When a free-standing (110) slab of tetragonal (P42/nmc) HfO₂ with 6 cation layers (Miller indices referred to a 3.6 × 3.6 × 5.2 Å cell, NH substituted for O, 2 per 26 Å² surface cell on each side) is calculated with r2SCAN+rVV10 (remark: not checked against measurements; it may have no barrier to the lower form; the bare film was held to its symmetry; sensitive to the arrangement of H; only metastable), the Δ(E_vac − E_VBM) relative to the bare film (bulk VBM, mean of the two faces) is -1.75 eV. When a free-standing (001) slab of monoclinic (P21/c) Hf₀.₅Zr₀.₅O₂ with 6 cation layers (Hf planes alternating with Zr planes, NH₃ coverage: 2 per 27 Å² cell on each face) is calculated with one-shot HSE06 on r2SCAN+rVV10 orbitals and geometries (remark: not checked against measurements; sensitive to the arrangement of H), the Δ(E_vac − E_VBM) relative to the bare film (bulk VBM, mean of the two faces) is -3.07 eV. When a free-standing slab model of the anatase (I41/amd) TiO₂ (001) surface containing 6 cation layers ((2×2) surface cell, 3 × (O → NH) substitution per face per 57 Å²) is calculated with one-shot HSE06 on r2SCAN+rVV10 orbitals and geometries (remark: not checked against measurements; sensitive to the arrangement of H), the Δ(E_vac − E_VBM) relative to the bare film (bulk VBM, mean of the two faces) is -0.42 eV. When a freestanding AlN thin film with (10-10) orientation and 6 cation layers derived from the wurtzite structure (P63mc) (double-sided adsorption, 3 H₂O per side per (2×1) cell of 31 Å²) is calculated with one-shot HSE06 on r2SCAN+rVV10 orbitals and geometries (remark: not checked against measurements; some molecules are loosely bound and turn easily; sensitive to the arrangement of H), the Δ(E_vac − E_VBM) relative to the bare film (bulk VBM, mean of the two faces) is 0.21 eV. When a free-standing (111) film of 5 cation layers cut from monoclinic (P21/c) ZrO2 (with 2 × (O replaced by NH) on each face per 49 Å² cell) is calculated with one-shot HSE06 on r2SCAN+rVV10 orbitals and geometries (remark: not checked against measurements; sensitive to the arrangement of H), the Δ(E_vac − E_VBM) relative to the bare film (bulk VBM, mean of the two faces) is -0.91 eV. We ran one-shot HSE06 on r2SCAN+rVV10 orbitals and geometries on a free-standing (01-12) film of 8 cation layers cut from α (corundum, R-3c) Al2O3 (indexed on a 4.8 × 4.8 × 13.0 Å cell, with 1 NH3 taken up on each face per 24 Å² cell) (remark: not checked against measurements; sensitive to the arrangement of H) and found that its Δ(E_vac − E_VBM) relative to the bare film (bulk VBM, mean of the two faces) is -2.55 eV. We ran one-shot HSE06 on r2SCAN+rVV10 orbitals and geometries on free-standing α-Ga₂O₃ in the corundum structure (R-3c, (11-20) slab, thickness = 6 cation layers) (top and bottom surfaces each with 2 HF added per 39 Å², Miller indices of the 5.0 × 5.0 × 13.4 Å cell) (remark: not checked against measurements; sensitive to the arrangement of H) and found that its Δ(E_vac − E_VBM) relative to the bare film (bulk VBM, mean of the two faces) is -0.19 eV. When a free-standing (01-11) film of 6 cation layers cut from hexagonal (P-3m1) La2O3 (indexed on a 3.9 × 3.9 × 6.1 Å cell, 2×1 cell, with 1 H2O taken up on each face per 55 Å² cell) is calculated with one-shot HSE06 on r2SCAN+rVV10 orbitals and geometries (remark: not checked against measurements; sensitive to the arrangement of H), the Δ(E_vac − E_VBM) relative to the bare film (bulk VBM, mean of the two faces) is 0.09 eV. We ran one-shot HSE06 on r2SCAN+rVV10 orbitals and geometries on a free-standing fluorite-type CeO₂ (Fm-3m) nanosheet with (110) faces and 8 cation layers (each surface carrying 1 added H₂O per 42 Å²) (remark: not checked against measurements; sensitive to the arrangement of H) and found that its Δ(E_vac − E_VBM) relative to the bare film (bulk VBM, mean of the two faces) is 0.87 eV. We ran one-shot HSE06 on r2SCAN+rVV10 orbitals and geometries on a free-standing (100) film of 8 cation layers cut from rock salt (Fm-3m) MgO (2×2 cell, with 1 NH3 taken up on each face per 35 Å² cell) (remark: not checked against measurements; sensitive to the arrangement of H) and found that its Δ(E_vac − E_VBM) relative to the bare film (bulk VBM, mean of the two faces) is -1.50 eV.